the gas-phase dissociative electron attachment e⁻ + Y(MeCp) → Y + MeCp⁻ was studied in B2GP-PLYP-D3(BJ)//ωB97X-D3(BJ) (remark: not checked against measurements; a ground state's spin is unsure; an atom's spin-orbit lowering may be too small), where its thermochemical threshold energy at 0 K equals 2.50 eV.
Within B2GP-PLYP-D3(BJ)//ωB97X-D3(BJ), the gas-phase dissociative ionization e⁻ + AsH2Ph → AsHPh + H⁺ + 2 e⁻ (remark: not checked against measurements) is found to have a thermochemical threshold energy at 0 K of 16.50 eV.
Within r2SCAN-D4//ωB97X-D3(BJ), the gas-phase dissociative ionization e⁻ + GeF4(PH3) → GeF4 + PH3⁺ + 2 e⁻ (remark: not checked against measurements) is found to have a thermochemical threshold energy at 0 K of 9.84 eV.
the gas-phase dissociative ionization e⁻ + GaCl3(PMe3) → GaCl2(PMe3)⁺ + Cl + 2 e⁻ was studied in PBE0-D3(BJ)//ωB97X-D3(BJ) (remark: not checked against measurements), where its thermochemical threshold energy at 0 K equals 10.39 eV.
the gas-phase dissociative ionization e⁻ + WF5(NCO) → WF4(NCO)⁺ + F + 2 e⁻ was studied in ωB97M-V//ωB97X-D3(BJ) (remark: not checked against measurements), where its thermochemical threshold energy at 0 K equals 13.19 eV.
Within B2GP-PLYP-D3(BJ)//ωB97X-D3(BJ), the gas-phase dissociative electron attachment e⁻ + α-terpinene → C10H15⁻ (SMILES C[C](C)C1=CC=C(C)CC1) + H (parent molecule: 1-isopropyl-4-methyl-1,3-cyclohexadiene) (remark: not checked against measurements) is found to have a thermochemical threshold energy at 0 K of 2.66 eV.
Within PBE0-D3(BJ)//ωB97X-D3(BJ), NH₂⁻ formation from gaseous WF₅(NH₂) by electron-induced ion-pair dissociation, leaving WF₅⁺ (remark: not checked against measurements) is found to have a thermochemical threshold energy at 0 K of 11.79 eV.
Within PBE0-D3(BJ)//ωB97X-D3(BJ), the gas-phase dissociative electron attachment e⁻ + Hdmae → NMe2 + CH2CH2OH⁻ (parent molecule: 2-dimethylaminoethanol) (remark: not checked against measurements) is found to have a thermochemical threshold energy at 0 K of 2.74 eV.
Within PBE0-D3(BJ)//ωB97X-D3(BJ), the gas-phase dissociative ionization e⁻ + GeFI3 → GeI3 + F⁺ + 2 e⁻ (remark: not checked against measurements) is found to have a thermochemical threshold energy at 0 K of 22.02 eV.
Within CCSD(T)//ωB97X-D3(BJ), gas-phase negative ion formation via e⁻ + CFBrI₂ → CBrI₂⁻ + F (remark: not checked against measurements) is found to have a thermochemical threshold energy at 0 K of 1.80 eV.
electron-impact cracking of ZrCl(OH) gas to Zr(OH)⁺ + Cl + 2e⁻ was studied in B2GP-PLYP-D3(BJ)//ωB97X-D3(BJ) (remark: not checked against measurements; a ground state's spin is unsure), where its thermochemical threshold energy at 0 K equals 11.37 eV.
Within B2GP-PLYP-D3(BJ)//ωB97X-D3(BJ), the gas-phase dissociative electron attachment e⁻ + NMe2Pr → nPr⁻ + NMe2 (parent molecule: N,N-dimethylpropylamine) (remark: not checked against measurements) is found to have a thermochemical threshold energy at 0 K of 3.34 eV.
the gas-phase dissociative ionization e⁻ + Si(vinyl)Cl2 → SiCl2⁺ + C2H3 + 2 e⁻ was studied in B2GP-PLYP-D3(BJ)//ωB97X-D3(BJ) (remark: not checked against measurements), where its thermochemical threshold energy at 0 K equals 11.93 eV.
Within r2SCAN-D4//ωB97X-D3(BJ), the gas-phase dissociative electron attachment e⁻ + TaF4(OiPr) → TaF3(OiPr) + F⁻ (remark: not checked against measurements) is found to have a thermochemical threshold energy at 0 K of 2.85 eV.
the gas-phase dissociative electron attachment e⁻ + NiCl2(NHMe2) → NiCl(NHMe2) + Cl⁻ was studied in B2GP-PLYP-D3(BJ)//ωB97X-D3(BJ) (remark: not checked against measurements), where its thermochemical threshold energy at 0 K equals -0.62 eV.
the gas-phase dissociative electron attachment e⁻ + HfCl(NMe2)2 → Hf(NMe2)2 + Cl⁻ was studied in B2GP-PLYP-D3(BJ)//ωB97X-D3(BJ) (remark: not checked against measurements), where its thermochemical threshold energy at 0 K equals 1.71 eV.
the gas-phase dissociative electron attachment e⁻ + H2NCH2CH2NH2 → CH2NH2⁻ + CH2NH2 (parent molecule: ethylenediamine) was studied in B2GP-PLYP-D3(BJ)//ωB97X-D3(BJ) (remark: not checked against measurements), where its thermochemical threshold energy at 0 K equals 3.71 eV.
the gas-phase dissociative electron attachment e⁻ + BH2(NMe2) → BH2⁻ + NMe2 was studied in ωB97M-V//ωB97X-D3(BJ) (remark: not checked against measurements; a ground state's spin is unsure), where its thermochemical threshold energy at 0 K equals 5.43 eV.
Within CCSD(T)//ωB97X-D3(BJ), the gas-phase dissociative electron attachment e⁻ + MeC≡CMe → CH3CCCH2⁻ + H (parent molecule: 2-butyne) (remark: not checked against measurements) is found to have a thermochemical threshold energy at 0 K of 3.19 eV.
Within CCSD(T)//ωB97X-D3(BJ), the dissociation of an isolated CH₂SH molecule into H₂CS and H⁻ upon capture of a free electron (parent molecule: sulfanylmethyl radical) (remark: not checked against measurements) is found to have a thermochemical threshold energy at 0 K of 1.09 eV.
the dissociation of an isolated PFCl₂ molecule into PCl₂ and F⁻ upon capture of a free electron was studied in CCSD(T)//ωB97X-D3(BJ) (remark: not checked against measurements), where its thermochemical threshold energy at 0 K equals 1.65 eV.
the gas-phase dissociative electron attachment e⁻ + AsH2Ph → AsHPh⁻ + H was studied in r2SCAN-D4//ωB97X-D3(BJ) (remark: not checked against measurements), where its thermochemical threshold energy at 0 K equals 1.42 eV.
ion-pair production in the gas phase (e + RuO(OH)₂ → Ru(OH)₂⁺ + O⁻ + e) was studied in r2SCAN-D4//ωB97X-D3(BJ) (remark: not checked against measurements; a ground state's spin is unsure), where its thermochemical threshold energy at 0 K equals 12.09 eV.
Within CCSD(T)//ωB97X-D3(BJ), the gas-phase dissociative electron attachment e⁻ + RhF(NH2) → Rh(NH2) + F⁻ (remark: not checked against measurements; a ground state's spin is unsure) is found to have a thermochemical threshold energy at 0 K of 0.93 eV.
Within B2GP-PLYP-D3(BJ)//ωB97X-D3(BJ), gas-phase negative ion formation via e⁻ + SiFClI → SiClI⁻ + F (remark: not checked against measurements) is found to have a thermochemical threshold energy at 0 K of 3.20 eV.
Within PBE0-D3(BJ)//ωB97X-D3(BJ), the gas-phase dissociative ionization e⁻ + EtCp → C5H4⁺ (SMILES [C]1C=CC=C1) + C2H5 + 2 e⁻ (parent molecule: ethylcyclopentadienyl radical) (remark: not checked against measurements) is found to have a thermochemical threshold energy at 0 K of 12.84 eV.
the gas-phase dissociative electron attachment e⁻ + TiCp(NH2) → Ti(NH2)⁻ + Cp was studied in B2GP-PLYP-D3(BJ)//ωB97X-D3(BJ) (remark: not checked against measurements), where its thermochemical threshold energy at 0 K equals 3.84 eV.
Within B2GP-PLYP-D3(BJ)//ωB97X-D3(BJ), the gas-phase dissociative ionization e⁻ + MoClI → MoCl⁺ + I + 2 e⁻ (remark: not checked against measurements; includes a large, rough spin-orbit shift) is found to have a thermochemical threshold energy at 0 K of 10.79 eV.
Within PBE0-D3(BJ)//ωB97X-D3(BJ), the gas-phase dissociative electron attachment e⁻ + GeMe3(OSiMe3) → GeMe3 + OSiMe3⁻ (remark: not checked against measurements) is found to have a thermochemical threshold energy at 0 K of 1.87 eV.
Within r2SCAN-D4//ωB97X-D3(BJ), the gas-phase dissociative ionization e⁻ + HfCpF → HfCp⁺ + F + 2 e⁻ (remark: not checked against measurements; a ground state's spin is unsure) is found to have a thermochemical threshold energy at 0 K of 12.92 eV.
Within r2SCAN-D4//ωB97X-D3(BJ), the gas-phase dissociative electron attachment e⁻ + SiH2F(NsBu2) → SiH2(NsBu2)⁻ + F (remark: not checked against measurements) is found to have a thermochemical threshold energy at 0 K of 5.45 eV.
Within ωB97M-V//ωB97X-D3(BJ), the gas-phase dissociative ionization e⁻ + Ni(C2H4)(CO)2 → Ni(C2H4)(CO)⁺ + CO + 2 e⁻ (remark: not checked against measurements; far from the other functionals; the double hybrid and the other functionals disagree) is found to have a thermochemical threshold energy at 0 K of 8.23 eV.